DFT results

We ran r2SCAN on Mn diffusion via vacancies in MoC in P6̄m2 (substituting for C, as a complex with a vacant C site) and found that its Q_Bader(Mn), lowest-energy state is -0.10 e, its magnetic moment of the manganese atom in the minimum-energy configuration is 0 Bohr magnetons, its ground-state relaxation volume is 7.5 Å^3, its minimum Mn-C distance in the ground state is 2.07 Å and its minimum Mn-Mo distance in the ground state is 2.20 Å.